Computed values

We ran rev-vdW-DF2//r²SCAN+rVV10 on the etch step (*Si)SiF3 + HF(g) → *SiH + SiF4(g) (HF breaking the last Si-Si back bond) on Si(111), with one H on each top Si atom (1.15 nm² cell) (remark: not checked against measurements) and found that its adsorption energy of the unreacted molecule (negative = exothermic) is -0.20 eV, its ΔE (separated reactants → separated products) is -1.09 eV, its reaction energy before product desorption, relative to the separated reactants is -1.19 eV and its desorption energy of the gaseous reaction product is 0.10 eV.
We ran RPBE//r²SCAN+rVV10 on the etch step (*Ge)2(*SiH)GeH + HCl(g) → (*Ge)2GeHCl + *SiH2 (HCl breaking the Ge-Si dimer bond) on Si0.5Ge0.5(100)-(2×1) with one H per dimer atom (lateral cell area of 1.22 nm²) (remark: not checked against measurements; one random arrangement of the alloy) and found that its adsorption energy of the unreacted molecule (negative = exothermic) is 0.09 eV and its reaction energy relative to the separated reactants is -0.27 eV.
We ran HSE06-D3(BJ)//r²SCAN+rVV10 on the reaction SiH4(g) → SiH3* + H* (dissociative adsorption) at the two atoms of one dimer (bare Ge and bare Ge) on adsorbate-free Ge(001)-(2×1) strained biaxially by −1.5% in the surface plane (2.48 nm² slab cell) (remark: not checked against measurements) and found that its precursor-state adsorption energy before reaction (negative = bound) is -0.47 eV and its reaction energy from separated reactants to product is -1.54 eV.
We ran RPBE//r²SCAN+rVV10 on the etch step (*O)3SiF + H2(g) → (*O)2SiHF + *OH (H2 breaking the Si-O back bond) on amorphous SiO2 with a surface OH density of 4.1 nm⁻² (Si site, starting coordination 1 F (1.58 Å) + 3 O (1.60, 1.61, 1.63 Å), rupture of the 1.63 Å bond, lateral cell area 1.45 nm²) (remark: not checked against measurements; one patch of a glass that a learned potential made; one site of one small amorphous model; the reference surface relaxed to a lower form; the surface is metastable, as it has a lower form) and found that its adsorption energy of the pre-reaction complex (negative if exothermic) is 0.01 eV and its product energy relative to the separated reactants is -0.05 eV.